Simulation summary

PBEsol on HSE06 geometries run on baddeleyite-type HfO2, Ti replacing Hf, charge -2, spin 1, about C1 symmetry, nucleus: Hf with 7 O at 1.97 to 2.29 Å, 3.92 Å from the atom with the most spin (remark: hardly checked against measurements for such a metal; the isotropic part lacks core polarization) finished: ¹⁷⁷Hf Fermi contact hyperfine interaction = 3.05 MHz, dipolar ¹⁷⁷Hf hyperfine coupling constant T (A∥ = a_iso + 2T) = -0.24 MHz